Calculated properties

formula  symmetry  system  theory  result
ThCr2Si2-type SrPd2Sb2  I4/mmm  (112) slab, sites: 2  the study of adsorption in the RPA (on RPBE's orbitals and structures)  ΔE_RPA (top − best non-top site) for H adsorption 0.10 eV
hexagonal Ni2Si3 (nickel silicide)  P63/mmc  (0001) slab, sites: 2  the study of adsorption in the RPA (on RPBE's orbitals and structures)  ΔE_RPA (top − best non-top site) for H adsorption -0.38 eV; RPA site-preference energy of CO (top minus best other site) -0.09 eV
trigonal intermetallic Pt2Ga3  P-3m1  (11-20) slab, sites: 2  the study of adsorption in the RPA (on RPBE's orbitals and structures)  ΔE_RPA (top − best non-top site) for H adsorption -0.26 eV; RPA site-preference energy of CO (top minus best other site) -0.50 eV
hexagonal intermetallic PtTl  P63/mmc  (11-20) slab, sites: 2  the study of adsorption in the RPA (on RPBE's orbitals and structures)  ΔE_RPA (top − best non-top site) for H adsorption 0.69 eV